{"formula": "Rh₂ZrIn", "sg": "I4/mmm", "xc": "r²SCAN", "free-carrier plasma frequency [eV]": 4.50, "root mean square (RMS) electron velocity on the Fermi surface [×10⁵ m/s]": 6.69, "ρ0 × λ [×10⁻¹⁶ Ω m²]": 16.4, "lowest free-carrier plasma energy [eV]": 1.88, "maximum plasma frequency [eV]": 7.34, "ρ0λ along the best axis [×10⁻¹⁶ Ω m²]": 6.36}
{"formula": "SrCu₃S₃", "sg": "R3̄", "xc": "r²SCAN", "free-carrier plasma frequency [eV]": 2.25, "root mean square (RMS) electron velocity on the Fermi surface [×10⁵ m/s]": 2.48, "ρ0 × λ [×10⁻¹⁶ Ω m²]": 26.1, "lowest free-carrier plasma energy [eV]": 1.21, "maximum plasma frequency [eV]": 2.62, "ρ0λ along the best axis [×10⁻¹⁶ Ω m²]": 19.5}
{"formula": "YPt₅", "sg": "Cmmm", "xc": "r²SCAN", "free-carrier plasma frequency [eV]": 4.43, "root mean square (RMS) electron velocity on the Fermi surface [×10⁵ m/s]": 3.51, "ρ0 × λ [×10⁻¹⁶ Ω m²]": 10.7, "lowest free-carrier plasma energy [eV]": 3.83, "maximum plasma frequency [eV]": 4.80, "ρ0λ along the best axis [×10⁻¹⁶ Ω m²]": 9.49}
{"formula": "TiNbSnC", "sg": "P6₃mc", "xc": "r²SCAN", "free-carrier plasma frequency [eV]": 4.72, "root mean square (RMS) electron velocity on the Fermi surface [×10⁵ m/s]": 4.57, "ρ0 × λ [×10⁻¹⁶ Ω m²]": 12.0, "lowest free-carrier plasma energy [eV]": 2.92, "maximum plasma frequency [eV]": 5.40, "ρ0λ along the best axis [×10⁻¹⁶ Ω m²]": 9.25}
{"formula": "MnAu₃Zn₂", "sg": "P4/mmm", "xc": "r²SCAN", "free-carrier plasma frequency [eV]": 7.59, "root mean square (RMS) electron velocity on the Fermi surface [×10⁵ m/s]": 11.1, "ρ0 × λ [×10⁻¹⁶ Ω m²]": 9.95, "lowest free-carrier plasma energy [eV]": 6.88, "maximum plasma frequency [eV]": 7.92, "ρ0λ along the best axis [×10⁻¹⁶ Ω m²]": 9.25}
{"formula": "Zr₄MnNiP₂", "sg": "Pm", "xc": "r²SCAN", "free-carrier plasma frequency [eV]": 2.28, "root mean square (RMS) electron velocity on the Fermi surface [×10⁵ m/s]": 2.71, "ρ0 × λ [×10⁻¹⁶ Ω m²]": 27.8, "lowest free-carrier plasma energy [eV]": 1.32, "maximum plasma frequency [eV]": 3.02, "ρ0λ along the best axis [×10⁻¹⁶ Ω m²]": 16.9}
{"formula": "Ni₃Cu₄Ge₂", "sg": "P6̄2m", "xc": "r²SCAN", "free-carrier plasma frequency [eV]": 4.07, "root mean square (RMS) electron velocity on the Fermi surface [×10⁵ m/s]": 4.62, "ρ0 × λ [×10⁻¹⁶ Ω m²]": 16.0, "lowest free-carrier plasma energy [eV]": 3.97, "maximum plasma frequency [eV]": 4.27, "ρ0λ along the best axis [×10⁻¹⁶ Ω m²]": 13.2}
{"formula": "LaMg₄Cu₂", "sg": "Cmmm", "xc": "r²SCAN", "free-carrier plasma frequency [eV]": 5.25, "root mean square (RMS) electron velocity on the Fermi surface [×10⁵ m/s]": 6.24, "ρ0 × λ [×10⁻¹⁶ Ω m²]": 11.8, "lowest free-carrier plasma energy [eV]": 4.44, "maximum plasma frequency [eV]": 5.68, "ρ0λ along the best axis [×10⁻¹⁶ Ω m²]": 10.4}
{"formula": "Y₅Pt₂Bi", "sg": "I4/mcm", "xc": "r²SCAN", "free-carrier plasma frequency [eV]": 1.89, "root mean square (RMS) electron velocity on the Fermi surface [×10⁵ m/s]": 2.16, "ρ0 × λ [×10⁻¹⁶ Ω m²]": 32.6, "lowest free-carrier plasma energy [eV]": 1.83, "maximum plasma frequency [eV]": 2.00, "ρ0λ along the best axis [×10⁻¹⁶ Ω m²]": 31.1}
{"formula": "MnAuTe₂", "sg": "P2₁/m", "xc": "r²SCAN+rVV10", "free-carrier plasma frequency [eV]": 2.57, "root mean square (RMS) electron velocity on the Fermi surface [×10⁵ m/s]": 4.80, "ρ0 × λ [×10⁻¹⁶ Ω m²]": 38.1, "lowest free-carrier plasma energy [eV]": 0.44, "maximum plasma frequency [eV]": 3.32, "ρ0λ along the best axis [×10⁻¹⁶ Ω m²]": 22.3}
{"formula": "Zr₅C₃As₂", "sg": "R3̄m", "xc": "r²SCAN", "free-carrier plasma frequency [eV]": 3.99, "root mean square (RMS) electron velocity on the Fermi surface [×10⁵ m/s]": 4.93, "ρ0 × λ [×10⁻¹⁶ Ω m²]": 15.8, "lowest free-carrier plasma energy [eV]": 1.82, "maximum plasma frequency [eV]": 4.71, "ρ0λ along the best axis [×10⁻¹⁶ Ω m²]": 11.4}
{"formula": "V₂MnFe", "sg": "P4/mmm", "xc": "r²SCAN", "free-carrier plasma frequency [eV]": 4.82, "root mean square (RMS) electron velocity on the Fermi surface [×10⁵ m/s]": 5.47, "ρ0 × λ [×10⁻¹⁶ Ω m²]": 12.1, "lowest free-carrier plasma energy [eV]": 4.79, "maximum plasma frequency [eV]": 4.88, "ρ0λ along the best axis [×10⁻¹⁶ Ω m²]": 11.7}
{"formula": "Ta₂W₃Mo₂", "sg": "R3̄m", "xc": "r²SCAN", "free-carrier plasma frequency [eV]": 6.02, "root mean square (RMS) electron velocity on the Fermi surface [×10⁵ m/s]": 7.71, "ρ0 × λ [×10⁻¹⁶ Ω m²]": 11.0, "lowest free-carrier plasma energy [eV]": 5.54, "maximum plasma frequency [eV]": 6.25, "ρ0λ along the best axis [×10⁻¹⁶ Ω m²]": 10.6}
{"formula": "MoNi₉Ge₂", "sg": "P4/mmm", "xc": "r²SCAN", "free-carrier plasma frequency [eV]": 2.52, "root mean square (RMS) electron velocity on the Fermi surface [×10⁵ m/s]": 1.86, "ρ0 × λ [×10⁻¹⁶ Ω m²]": 15.9, "lowest free-carrier plasma energy [eV]": 1.71, "maximum plasma frequency [eV]": 2.84, "ρ0λ along the best axis [×10⁻¹⁶ Ω m²]": 12.8}
{"formula": "Y₄CoPd₃", "sg": "Pmm2", "xc": "r²SCAN", "free-carrier plasma frequency [eV]": 3.18, "root mean square (RMS) electron velocity on the Fermi surface [×10⁵ m/s]": 3.61, "ρ0 × λ [×10⁻¹⁶ Ω m²]": 19.1, "lowest free-carrier plasma energy [eV]": 1.31, "maximum plasma frequency [eV]": 4.01, "ρ0λ along the best axis [×10⁻¹⁶ Ω m²]": 12.4}
{"formula": "CaIrSi₃", "sg": "I4mm", "xc": "r²SCAN", "free-carrier plasma frequency [eV]": 4.39, "root mean square (RMS) electron velocity on the Fermi surface [×10⁵ m/s]": 5.90, "ρ0 × λ [×10⁻¹⁶ Ω m²]": 15.8, "lowest free-carrier plasma energy [eV]": 4.14, "maximum plasma frequency [eV]": 4.86, "ρ0λ along the best axis [×10⁻¹⁶ Ω m²]": 13.1}